Calculated properties

InGaZnO4 (amorphous, low density, 5.24 g/cm³), O atom (neighbours Ga at 1.82 Å (which has 4 O), Zn at 1.98 Å (5 O), In at 2.08 Å (5 O)), quenched sample no. 7, free of defects, convolved with a 1 eV broadening function, energies calibrated on the observed peak of ZnO
functional: r2SCAN with half a core hole
remark: not checked against measurements; a learned potential made the glass
peak cross-section of the O K-edge absorption (1st of 3 peaks): 0.90 Mb
peak cross-section of the O K-edge absorption (2nd of 3 peaks): 0.98 Mb
peak cross-section of the O K-edge absorption (3rd of 3 peaks): 0.66 Mb

amorphous indium gallium zinc oxide with an atomic ratio of In:Ga:Zn = 3:2:1, O atom (neighbours Zn at 1.92 Å (which has 5 O), In at 2.14 Å (5 O), In at 2.28 Å (6 O), In at 2.44 Å (5 O)), quenched sample no. 4, free of defects, convolved with a 1 eV broadening function, energies calibrated on the observed peak of ZnO
functional: r2SCAN with half a core hole
remark: not checked against measurements; a learned potential made the glass
peak cross-section of the O K-edge absorption (1st of 4 peaks): 1.08 Mb
peak cross-section of the O K-edge absorption (2nd of 4 peaks): 1.15 Mb
peak cross-section of the O K-edge absorption (3rd of 4 peaks): 0.66 Mb
peak cross-section of the O K-edge absorption (4th of 4 peaks): 0.44 Mb

amorphous indium gallium zinc oxide with an atomic ratio of In:Ga:Zn = 4:2:3, O atom (neighbours Ga at 1.84 Å (which has 4 O), Ga at 1.86 Å (4 O), In at 2.12 Å (6 O)), quenched sample no. 5, free of defects, convolved with a 1 eV broadening function, energies calibrated on the observed peak of ZnO
functional: LAK with a full core hole on r2SCAN geometries
remark: not checked against measurements; a learned potential made the glass
peak cross-section of the O K-edge absorption (1st of 2 peaks): 0.73 Mb
peak cross-section of the O K-edge absorption (2nd of 2 peaks): 1.03 Mb

amorphous indium gallium zinc oxide with an atomic ratio of In:Ga:Zn = 2:1:3, O atom (neighbours Ga at 1.92 Å (which has 4 O), In at 2.19 Å (6 O), In at 2.21 Å (5 O), In at 2.43 Å (6 O); 2.69 Å from the defect) at an O vacancy (charge +2; the missing O was bonded to 3 In and 1 Zn; nearest metals In at 2.2 Å, Zn at 2.4 Å, In at 2.4 Å, In at 2.5 Å and Zn at 2.8 Å), broadening width 1 eV, energies corrected to reproduce the experimental peak in ZnO
functional: LAK with a full core hole on r2SCAN geometries
remark: not checked against measurements; a learned potential made the glass
peak cross-section of the O K-edge absorption (1st of 2 peaks): 1.34 Mb
peak cross-section of the O K-edge absorption (2nd of 2 peaks): 0.70 Mb

amorphous InZnO_x (In/Zn = 2/1), O atom (neighbours In at 2.09 Å (which has 6 O), In at 2.12 Å (6 O), In at 2.12 Å (6 O)), quenched sample no. 7, free of defects, convolved with a 1 eV broadening function, energies calibrated on the observed peak of ZnO
functional: r2SCAN with half a core hole
remark: not checked against measurements; a learned potential made the glass
peak cross-section of the O K-edge absorption (1st of 2 peaks): 1.24 Mb
peak cross-section of the O K-edge absorption (2nd of 2 peaks): 1.08 Mb

amorphous InGaO_x (In/Ga = 1/2), O atom (neighbours Ga at 1.92 Å (which has 4 O), In at 2.05 Å (5 O), In at 2.14 Å (6 O)), quenched sample no. 2, free of defects, convolved with a 1 eV broadening function, energies calibrated on the observed peak of ZnO
functional: r2SCAN with a full core hole
remark: not checked against measurements; a learned potential made the glass
peak cross-section of the O K-edge absorption (1st of 3 peaks): 0.85 Mb
peak cross-section of the O K-edge absorption (2nd of 3 peaks): 0.82 Mb
peak cross-section of the O K-edge absorption (3rd of 3 peaks): 0.47 Mb

amorphous GaZnO_x (Ga/Zn = 2/1), O atom (of a hydroxyl; neighbours Ga at 1.89 Å (which has 4 O), Ga at 2.14 Å (5 O); H at 0.979 Å; 0.98 Å from the defect) at interstitial H (charge +1; as a hydroxyl; nearest metals Ga at 2.3 Å, Ga at 2.6 Å, Ga at 2.7 Å, Ga at 3.1 Å and Ga at 3.3 Å), broadening width 1 eV, energies corrected to reproduce the experimental peak in ZnO
functional: LAK with a full core hole on r2SCAN geometries
remark: not checked against measurements; a learned potential made the glass; includes a lasting rearrangement of the glass
peak cross-section of the O K-edge absorption (1st of 2 peaks): 1.62 Mb
peak cross-section of the O K-edge absorption (2nd of 2 peaks): 0.90 Mb

amorphous InZnO_x (In/Zn = 1/3), O atom (neighbours Zn at 1.90 Å (which has 4 O), Zn at 1.95 Å (4 O), Zn at 1.97 Å (4 O), Zn at 2.05 Å (4 O)), quenched sample no. 7, free of defects, convolved with a 1 eV broadening function, energies calibrated on the observed peak of ZnO
functional: r2SCAN with a full core hole
remark: not checked against measurements; a learned potential made the glass
peak cross-section of the O K-edge absorption (1st of 2 peaks): 1.00 Mb
peak cross-section of the O K-edge absorption (2nd of 2 peaks): 0.58 Mb

amorphous In-Ga-Zn oxide (In:Ga:Zn = 2:3:1), O atom (neighbours Ga at 1.91 Å (which has 5 O), In at 2.05 Å (5 O), In at 2.05 Å (5 O)), defect-free, quenched sample 4, 1 eV broadening, energy scale calibrated to ZnO's measured peak
functional: LAK with a full core hole on r2SCAN geometries
remark: not checked against measurements; a learned potential made the glass
peak cross-section of the O K-edge absorption (1st of 3 peaks): 0.83 Mb
peak cross-section of the O K-edge absorption (2nd of 3 peaks): 1.09 Mb
peak cross-section of the O K-edge absorption (3rd of 3 peaks): 0.36 Mb

amorphous InGaO_x (In/Ga = 2/1), O atom (neighbours Ga at 1.95 Å (which has 6 O), Ga at 1.96 Å (5 O), In at 2.14 Å (6 O), Ga at 2.27 Å (5 O)), quenched sample no. 2, free of defects, convolved with a 1 eV broadening function, energies calibrated on the observed peak of ZnO
functional: r2SCAN with a full core hole
remark: not checked against measurements; a learned potential made the glass
peak cross-section of the O K-edge absorption (1st of 2 peaks): 0.99 Mb
peak cross-section of the O K-edge absorption (2nd of 2 peaks): 0.93 Mb

amorphous In-Zn oxide (In:Zn = 5:1), O atom (neighbours In at 2.16 Å (which has 5 O), In at 2.21 Å (6 O), In at 2.27 Å (6 O), In at 2.29 Å (6 O)), defect-free, quenched sample 4, 1 eV broadening, energy scale calibrated to ZnO's measured peak
functional: r2SCAN with a full core hole
remark: not checked against measurements; a learned potential made the glass
peak cross-section of the O K-edge absorption (1st of 3 peaks): 1.11 Mb
peak cross-section of the O K-edge absorption (2nd of 3 peaks): 0.74 Mb
peak cross-section of the O K-edge absorption (3rd of 3 peaks): 0.36 Mb

a-Ga2O3, O atom (neighbours Ga at 1.83 Å (which has 4 O), Ga at 1.85 Å (4 O), Ga at 1.86 Å (5 O); 2.79 Å from the defect) at an O vacancy (charge +2; the missing O was bonded to 2 Ga; nearest metals Ga at 2.5 Å, Ga at 2.9 Å, Ga at 3.2 Å, Ga at 3.4 Å and Ga at 3.6 Å), broadening width 1 eV, energies corrected to reproduce the experimental peak in ZnO
functional: r2SCAN with half a core hole
remark: not checked against measurements; a learned potential made the glass; includes a lasting rearrangement of the glass
peak cross-section of the O K-edge absorption (1st of 3 peaks): 1.40 Mb
peak cross-section of the O K-edge absorption (2nd of 3 peaks): 1.23 Mb
peak cross-section of the O K-edge absorption (3rd of 3 peaks): 0.86 Mb

amorphous GaZnO_x (Ga/Zn = 5/1), O atom (neighbours Ga at 1.82 Å (which has 4 O), Zn at 1.95 Å (4 O), Ga at 2.01 Å (4 O); 2.88 Å from the defect) at an O vacancy (charge 0; the missing O was bonded to 3 Ga; nearest metals Ga at 1.5 Å, Ga at 1.5 Å, Ga at 2.0 Å, Ga at 3.2 Å and Zn at 3.3 Å), broadening width 1 eV, energies corrected to reproduce the experimental peak in ZnO
functional: LAK with a full core hole on r2SCAN geometries
remark: not checked against measurements; a learned potential made the glass
peak cross-section of the O K-edge absorption (1st of 2 peaks): 1.31 Mb
peak cross-section of the O K-edge absorption (2nd of 2 peaks): 0.62 Mb